Compound	System	Method	Remark	¹¹⁵In nuclear quadrupole coupling constant (C_Q) [MHz]
low-density amorphous structure of InGaZnO4 at 5.53 grams per cubic centimetre	In atom (bonded to 6 O; 3.96 Å from the defect) at an O vacancy (charge 0; the missing O was bonded to 2 In and 1 Ga; nearest metals Ga at 1.8 Å, In at 1.8 Å, In at 2.7 Å, Ga at 2.9 Å and Zn at 3.3 Å)	HSE06 on r²SCAN geometries	such values missed their lab check, which had only other elements; a learned potential made the glass	158